Computed values

Formula & Space group & Theory & Result \\
\hline
Sr$_{2}$P$_{2}$Se$_{6}$ & R-3 & r²SCAN+rVV10 shifted to the HSE06 gap & zero-frequency electronic refractive index 2.44; electronic part of the relative permittivity (ε$_{el}$) 5.93; n at 589 nm 2.60; birefringence Δn at long wavelengths 0.317; optical anisotropy Δn (589 nm) 0.381; Abbe's number 11 \\
K$_{2}$PbSnBr$_{6}$ & R3 & r²SCAN+rVV10 shifted to the HSE06 gap & zero-frequency electronic refractive index 2.06; electronic part of the relative permittivity (ε$_{el}$) 4.25; n at 589 nm 2.23; birefringence Δn at long wavelengths 0.024; optical anisotropy Δn (589 nm) 0.035; direct absorption onset at α = 1 μm⁻¹ 2.65 eV \\